First-principles data

Crystal	Symmetry	System	Theory	Electron affinity [eV]
rhombohedral PbBi$_{2}$S$_{4}$	R$\bar{3}$m, rhombohedral	sheet, 1-layer slab	BEEF-vdW	5.51
rhombohedral ordered Ba$_{0.5}$Sr$_{0.5}$Cl$_{2}$(11$\bar{2}$0) surface	R$\bar{3}$m, rhombohedral	7.5 Å slab	HSE	1.20
magnesium dicarbide	-	(110) film, approximately 14 Å thick	r²SCAN	3.96
Ruddlesden-Popper Sr2TiO4	I4/mmm	(001) surface, 18.8 Å film	TPSS	1.87